DFT results

At the PET-OMat-S (machine-learned potential) level, TiMo6 (R-3m) shows a ΔEf of -0.10 eV per atom.
According to AM05, In3Sn2PbSb3 (R3) has a ΔEf of 0.00 eV per atom.
According to GGA-PBEsol, HfZnAl2 (I4/mmm) has a ΔEf of -0.24 eV per atom.
According to HSE, Ag2In2SeS3 (Pm) has a ΔEf of -0.48 eV per atom.
At the r²SCAN level, Cd2Hg4SeS5 (Cm) shows a ΔEf of -0.42 eV per atom.
At the DFT-LDA level, HfPdSi (P-6m2) shows a ΔEf of -0.90 eV per atom.
According to GGA-PBEsol, CoPtH6 (R-3) has a ΔEf of 0.11 eV per atom.
According to r²SCAN, ScRhCu2 (I4/mmm) has a ΔEf of -0.48 eV per atom.
At the r²SCAN level, Cu2AlInSeSTe2 (P1) shows a ΔEf of -0.53 eV per atom.
According to PET-OMat-S (machine-learned potential), ZrCo3Si2 (P6/mmm) has a ΔEf of -0.68 eV per atom.
According to r²SCAN, Zr2PdAu (P4/mmm) has a ΔEf of -0.56 eV per atom.
At the SOGGA level, Zr4Ta4CuAu3 (I4mm) shows a ΔEf of -0.27 eV per atom.
At the SCAN+rVV10 level, AgInGe2O6 (R3) (remark: doubtful: it includes the strain energy of another functional's geometry) shows a ΔEf of -1.48 eV per atom.
At the PET-MAD-S 1.6 (machine-learned potential) level, Fr2NaGaF6 (Fm-3m) shows a ΔEf of -3.01 eV per atom.
At the HSE level, CdHgZn2Te4 (P-42m) (remark: doubtful: it includes the strain energy of another functional's geometry) shows a ΔEf of -0.52 eV per atom.
According to PET-OMat-S (machine-learned potential), Ba4Pt (P2/m) has a ΔEf of -0.40 eV per atom.
At the WC level, CaBiS2Br (C2/m) shows a ΔEf of -1.38 eV per atom.
At the vdW-DF3-opt1 level, Ge3S2Se2Te2 (P3m1) shows a ΔEf of -0.12 eV per atom.
At the PET-OMat-S (machine-learned potential) level, ordered Ga0.5Al0.5N (P3m1) shows a ΔEf of -0.98 eV per atom.
At the PET-OMat-S (machine-learned potential) level, LaCoCd5 (P4/mmm) shows a ΔEf of -0.03 eV per atom.
According to GGA-PBEsol, TiNbCN (R-3m) has a ΔEf of -1.19 eV per atom.
According to DFT-LDA, Pb3SnTi2O9 (P4mm) (remark: doubtful: it includes the strain energy of another functional's geometry) has a ΔEf of -2.34 eV per atom.
According to r²SCAN, WReSSe3 (Pmn21) (remark: doubtful: it includes the strain energy of another functional's geometry) has a ΔEf of -0.45 eV per atom.
According to GGA-PBEsol, CaMgAg4 (F-43m) has a ΔEf of -0.23 eV per atom.